a-SiO2 surface terminated by 4.1 Si-CH3 nm⁻², reaction MoOCl4 → MoOCl4* (with its Mo=O added across a bond of the surface's Si, which opens), 1.45 nm² supercell, gas pressure 10 Pa by transition-state theory on optB88-vdW//r2SCAN+rVV10 (remark: r2SCAN+rVV10 missed its lab check on sticking probabilities; an unconfirmed saddle; may include the release of crowding strain; one patch of a glass that a learned potential made; the product can fall back, so it assumes a further step that takes 1 s; the slab may have a lower form; with estimated vibrations) => log10 of the net rate per site in s⁻¹, ignoring competing reactions (150 °C) -15.3, log10 of the net rate per site in s⁻¹, ignoring competing reactions (250 °C) -14.9, log10 of the net rate per site in s⁻¹, ignoring competing reactions (350 °C) -14.7, log10 of the net rate per site in s⁻¹, ignoring competing reactions (450 °C) -14.4